formula, symmetry, theory, result
Ag3Sc2Zr, #123, r²SCAN, density ρ 7.012 g cm⁻³; average nearest-neighbor distance 2.944 angstrom; a 3.349 angstrom; unit-cell edge length c 10.66 angstrom; average Ag-site bond length (first coordination sphere) 3.117 angstrom
HgRb2SnTe4, #121, r²SCAN, density ρ 4.500 g cm⁻³; average nearest-neighbor distance 2.981 angstrom; a 6.514 angstrom; unit-cell edge length c 17.40 angstrom; average of the 4 shortest interatomic distances from the Rb site 3.555 angstrom